First-principles data

With LDA, we obtain for a neutral Zr interstitial in zirconium monophosphide (#160) (28-atom cell, P-rich) (remark: doubtful: it includes the strain energy of another functional's geometry) a defect formation enthalpy ΔH_f of 5.79 eV. With r²SCAN, we obtain for a (0 1 0) slab of Ru2Zr3Si4 (#12) (4.0 Å film) a calculated bandgap energy of 0.00 eV. Calculations on the neutral Al vacancy (next to 9 Al, 2 La and 1 Rh) in Al11RhLa (#2) (26-atom cell) with LAK yield a DOS within ~0.4 eV of E_F of 0.375 states/eV per atom. With HSE06, we obtain for BaRbBr3 (#59) a calculated direct gap E_g,dir of 5.285 eV.